DFT results

We ran HSE06 ΔSCF on r2SCAN+rVV10 geometries on a surface Mg atom (bonded to 5 O, and to O of the adsorbate; level with the adsorbate-free surface's top heavy atom; one of 3 alike) beside intact adsorbed Mo(CO)6 on bare MgO(100) (coverage 0.71 per nm²) (remark: its lab check passed, but had no case like this; its calibration, in a metal, may not carry over; a bond of the surface opens) and found that its binding energy Eb of the magnesium 2p3/2 level with respect to the vacuum level of the surface without adsorbates (calibrated to one measured line) is 53.85 eV. When a Mg atom (bonded to 4 C, and to 3 Mo of the surface) of intact adsorbed MgCp2 on bare Mo(110) slab (at a coverage of 0.89/nm²) is calculated with r2SCAN ΔSCF on r2SCAN+rVV10 geometries (remark: its lab check passed, but had no case like this; partly dissociated, with a bond stretched by over 18%; its calibration, in a metal, may not carry over), the Mg 2p3/2 binding energy (referenced to the Fermi level, calibrated to one measured line) is 49.79 eV.